Computed values

HSE06 on r²SCAN geometries run on amorphous mixed oxide of indium, gallium and zinc in the atomic proportions 10:1:1, O atom (bonded to 4 In at 2.09 to 2.29 Å), quenched, defect-free, sample ID 2 (remark: such values missed their lab check; a learned potential made the glass) finished: ¹⁷O quadrupolar coupling constant C_Q = -3.12 MHz
r²SCAN+rVV10 run on H-covered Ir(100) at a coverage of 20.4 H atoms/nm², starting from the clean surface, surface unit cell of 1.18 nm² (remark: this method missed its lab check on level shifts) finished: work function = 5.17 eV, work function change relative to the unmodified surface = -0.56 eV